Computed values

We ran transition-state theory on ωB97M-V//r2SCAN+rVV10 on bis(ethylcyclopentadienyl)ruthenium adsorbed on a full inhibitor layer of 2,2,6,6-tetramethyl-3,5-heptanedione (enol) (bound by Hthd + OH* → C11H19O2* + H2O; 1.4 per nm²), less one molecule per cell, on amorphous SiO$_{2}$ film surface with an areal OH density of 4.1/nm² (1.45 nm² supercell, gas pressure 10 Pa) (remark: not checked against measurements; one patch of a glass that a learned potential made; the slab has a lower form; with estimated vibrations) and found that its log10 θ$_{eq}$ of the intact molecule at 250 °C, neglecting reactions is -4.5.